crystal  functional  remark  electron barrier height [eV]  hole barrier height [eV]  observed
1T'-MoTe₂(001)/ZnF₂(100) contact  r²SCAN+rVV10 with HSE06 band edges  this method failed a lab check: a barrier's change between two metals on one substrate  1.02  5.13  -
Cmcm ZrSi2(010) on Fm-3m BaS(100)  r²SCAN+rVV10 with HSE06 band edges  this method failed a lab check: a barrier's change between two metals on one substrate  0.188  2.88  -
VH₂(111)/trigonal GeO₂(101̄1) contact  r²SCAN+rVV10 with HSE06 band edges  this method failed a lab check: a barrier's change between two metals on one substrate  1.52  3.91  -
NbAs₂(001)/AlN(101̄0) contact  r²SCAN+rVV10 with HSE06 band edges  this method failed a lab check: a barrier's change between two metals on one substrate  2.43  3.21  -
Au(111)/cubic ZnS(110) contact, lattice match 2  r²SCAN+rVV10 with HSE06 band edges  this method failed a lab check: a barrier's change between two metals on one substrate  1.75  1.65  Au on ZnS: Schottky barrier for electrons 2 eV (300 K, n-type)
Hf(0001)/BaSrTi₂O₆(100) [perovskite (110)] contact  r²SCAN+rVV10 with HSE06 band edges  this method failed a lab check: a barrier's change between two metals on one substrate  0.0316  3.27  -
Ir on top of InAs(110)  r²SCAN with HSE06 band edges  this method failed a lab check: a barrier's change between two contacts on one III–V crystal; this method failed a lab check: a barrier's change between two nitrides or other such compounds on Si or Ge  -0.568  0.818  -
Cu on top of ZnSe(110)  r²SCAN with HSE06 band edges  this method failed a lab check: a barrier's change between two contacts on one III–V crystal; this method failed a lab check: a barrier's change between two nitrides or other such compounds on Si or Ge  0.959  1.33  Cu on ZnSe: Schottky barrier for electrons 1.1 eV (300 K, n-type; average where reported values spread)